First-principles data

compound, symmetry, case, functional, remark, result
"Ru(0001)-p(2×2)-O (θ = 1/4, hcp sites)", -, "B atom (in B2H5; bonded to 3 H and B, and to 2 Ru of the surface; one of 2 alike) of reacted B2H6 (split into B2H5 (on Ru) and H (on Ru)), θ = 0.99 nm⁻²", r2SCAN ΔSCF on r2SCAN+rVV10 geometries, "its lab check passed, but had no case like this; other products may be lower", "core-level B 1s binding energy (from the Fermi level, calibrated to one measured line) 188.67 eV"
reaction Ir(C2H4)2Cp(g) + 41/4 O2(g) → Ir(s) + 9 CO2(g) + 4 H2(g) + 5/2 H2O(g), -, -, ωB97M-V with measured sublimation enthalpies, this method missed its lab check, reaction enthalpy at 298 K -44.25 eV
CoSi, P213, "(201) surface, outer planes as cut: Si/Co/Co/Co at depths of 0.0/0.2/0.3/0.8 Å", RPBE//rev-vdW-DF2, not checked against measurements, surface energy (at mid-range chemical potentials) 2.43 J/m2
amorphous ternary oxide containing indium and zinc in a mole ratio of 1 to 3, -, "Zn atom (bonded to 4 O; 2.68 Å from the defect) (the higher in coupling of 2 such) at interstitial H (charge +1; as a hydroxyl; nearest metals Zn at 2.5 Å, Zn at 2.5 Å, Zn at 2.5 Å, Zn at 2.6 Å and Zn at 2.7 Å)", LAK on r2SCAN geometries, such values missed their lab check; a learned potential made the glass, quadrupole coupling C_Q of ⁶⁷Zn 20.3 MHz
gaseous ScF, -, name: scandium monofluoride, ωB97M-V//ωB97X-D3(BJ), spin-contaminated, adiabatic ionization energy 6.46 eV
the reaction Al(CH3CH(CH2)CH3)Cl* → AlCl* + CH3CH(CH2)CH3* on Al-terminated Al3Ti(110), -, -, harmonic transition-state theory on RPBE//rev-vdW-DF2, -, "log10 of the forward rate constant in s⁻¹ (200 °C) 7.5; log10 of the forward rate constant in s⁻¹ (300 °C) 8.3; log10 of the forward rate constant in s⁻¹ (400 °C) 8.9; log10 of the backward rate constant in s⁻¹ (300 °C, per site at unit coverages) 11.1"
"bare Si(100), with buckled dimers (p(2×2))", -, "O atom (bonded to C) of intact adsorbed CO, coverage 0.85 per nm²", r2SCAN ΔSCF on r2SCAN+rVV10 geometries, "not checked against measurements; less sure, as electrons probably drifted into a level that the hole pulls down", core-level O 1s binding-energy shift (relative to O bonded to C in gaseous CO) -4.09 eV; final-state (screening) part of the O 1s shift (relative to O bonded to C in gaseous CO) -5.08 eV
α-quartz SiO2, P3221, "Zr on Si's site next to interstitial H, charge -1, atom: O with 1 Si at 1.63 Å and 1 Zr at 2.00 Å, 2.0 Å from the defect", HSE06 ΔSCF on r2SCAN geometries, such values missed their lab check, core-level O 1s binding-energy shift (relative to the perfect crystal) -3.14 eV
zinc-blende SiGe, F-43m, "S migration by the interstitial mechanism, an ordered alloy, path: the lowest for long-range travel, charge 0", DFT (r2SCAN), a rival form or path lies close; not checked against measurements, migration volume (positive if pressure raises the barrier) 0.4 Å³; slope of the migration barrier with tensile biaxial strain in the (001) plane (minimum over orientations) -98 meV/%; slope of the migration barrier with tensile biaxial strain in the (001) plane (maximum over orientations) 188 meV/%; slope of the migration barrier with tensile strain under uniaxial stress along [110] (minimum over orientations) -53 meV/%; slope of the migration barrier with tensile strain under uniaxial stress along [110] (maximum over orientations) 120 meV/%
gas-phase elimination of an atomic fluorine anion from IrF6⁻ to leave IrF5, -, -, ωB97M-V//ωB97X-D3(BJ), "not checked against measurements; includes a large, rough spin-orbit shift", dissociation energy at 0 K 5.54 eV
the gas-phase dissociative ionization e⁻ + V(O)Me2 → VMe2 + O⁺ + 2 e⁻, -, -, PBE0-D3(BJ)//ωB97X-D3(BJ), not checked against measurements, thermochemical threshold energy at 0 K 20.06 eV
Ga–Sb bond cleavage in GaCl2(H2O)-SbH2 (a cluster model of GaSb) by HBr in aqueous solution, -, "via initial addition of the incoming ligand to the metal, 1 M etchant as a preformed complex, 3 added explicit waters", ωB97M-V/SMD//B3LYP-D4, this method missed its lab check; a structure keeps a stray imaginary mode; includes the metal's uptake of water; the metal may hold too few waters, Gibbs energy of the reactant complex relative to the separated reactants (25 °C) 10.2 kJ/mol
surface reaction MoCl5(ads) + H(ads) → MoCl4(ads) + HCl(ads) on Mo/N-terminated β-Mo2N(001), -, -, rev-vdW-DF2, "this method missed its lab check; only an estimate, as no saddle converged; further bonds break past the saddle", activation barrier from the separately adsorbed reactants 1.72 eV
NbAs, I41md, "free-standing 1.77 nm thick (001) film, 12 atomic layers, unlike faces with the top one Nb-terminated, with 8.3 N atoms/nm² adsorbed in an ordered layer on the top face", DFT (r2SCAN), -, relaxed interlayer spacing (layers 1 and 2 from the top) 1.213 Å; relaxed interlayer spacing (layers 2 and 3 from the top) 1.921 Å; relaxed interlayer spacing (layers 3 and 4 from the top) 0.979 Å
the gas-phase dissociative electron attachment e⁻ + CH3I → CH3⁻ + I, -, -, B2GP-PLYP-D3(BJ)//ωB97X-D3(BJ), not checked against measurements, thermochemical threshold energy at 0 K 2.33 eV
amorphous In-Ga-Zn oxide (In:Ga:Zn = 1:3:6), -, "O atom (neighbours Zn at 1.90 Å (which has 4 O), Zn at 1.91 Å (4 O), In at 2.00 Å (4 O); 3.73 Å from the defect) at an O vacancy (charge +2; the missing O was bonded to 1 Ga and 2 Zn; nearest metals Ga at 1.8 Å, Zn at 2.6 Å, Zn at 3.0 Å, Zn at 3.3 Å and Zn at 3.5 Å)", HSE06 on r2SCAN geometries, such values missed their lab check; a learned potential made the glass; includes a lasting rearrangement of the glass, quadrupole coupling C_Q of ¹⁷O 5.85 MHz; field-gradient asymmetry η 0.48